First-principles data

freestanding (100)-oriented film of rocksalt MgO (Fm-3m, 8 cation layers thick), 2×2 in-plane cell, uptake of 4 HF per face per 35 Å²; r²SCAN+rVV10 (remark: not checked against measurements); mean bond length of surface fluorine with 2 cation neighbours 1.92 Å; Bader partial charge averaged over surface fluorine atoms bridging 2 cations -0.87 e; mean bond length of surface fluorine with 3 cation neighbours 2.00 Å; Bader partial charge averaged over surface fluorine atoms bridging 3 cations -0.88 e; mean cation–OH bond distance for 3-fold coordinated OH at the surface 2.04 Å; average Bader charge on surface OH groups coordinated to 3 metal atoms -0.83 e